[optB86b-vdW on r2SCAN geometries] Ag in Fm3̄m, No. 225, Be dissolved (remark: the same calculation in r2SCAN missed its lab check on differences between solutes): equilibrium activation energy of diffusion by vacancies, from its most stable site = 1.23 eV
[optB86b-vdW on r2SCAN geometries] W in Im3̄m, No. 229, Y dissolved (remark: the same calculation in r2SCAN missed its lab check on differences between solutes): equilibrium activation energy of diffusion by vacancies, from its most stable site = 4.70 eV